Computed values

Q: What does r²SCAN give for H interstitial in amorphous In-Ga-Zn-O (In:Ga:Zn = 1:3:2) (q = -1, H–Ga = 1.64 Å, H–Zn = 1.76 Å, nearest O at 2.50 Å from H) (remark: a learned potential made the glass; this method's wavenumbers just missed their lab check)?
A: The maximum harmonic vibrational wavenumber of H is 1720 cm⁻¹ and the Bader charge of H is -0.44 e.

Task: estimate the rev-vdW-DF2 result for CH on (110)-oriented tetragonal MoSi2 with a mixed Mo/Si terminating layer.
Answer: q_Bader(ads) -1.76 e, change in work function due to adsorption of one adsorbate per 1.25 nm² -0.06 eV and maximum harmonic vibrational wavenumber of the adsorbate 3021 cm⁻¹

Q: What does CCSD(T)//ωB97X-D3(BJ) give for the gas-phase dissociative electron attachment e⁻ + MoBr(CO)2 → MoBr(CO)⁻ + CO (remark: not checked against measurements; a ground state's spin is unsure)?
A: The minimum energy thermochemically required for the reaction at 0 K is -0.34 eV.

Q: What does r2SCAN+rVV10 give for (benzene)(1,3-cyclohexadiene)ruthenium adsorbed on amorphous HfO2 with 6.7 OH per nm² (molecular adsorbate, areal density 0.84 nm⁻²) (remark: one small patch, and a learned potential made the glass)?
A: The total Bader charge summed over the adsorbate atoms, net of nuclear charge is 0.00 e and the vacuum level shift upon adsorption is -0.08 eV.